{"formula": "Bi4Ca4O8ICl3", "sg": "Cm", "xc": "HSE", "mean distance from Cl to its 22 nearest neighbours [Å]": 3.761}